Crystal  System  Theory  Remark  sum of the two in-plane components of the infrared intensity per cell [km/mol]
hydroxylated α-cristobalite SiO2(101) (single silanols, 4.9 OH/nm²)  band of the bend of OH bonded to Si (mixed with the Si-O stretch of OH bonded to Si; bend of CH bonded to two C and Hf; one mode per cell) at the reacting site after the step O-H* + HfCp2Me2 → O-Hf(C5H5)2Me* + CH4, 1.6 nm² supercell  DFT (PBEsol)  not checked against measurements; the product may have lower forms; rough, from few k-points  59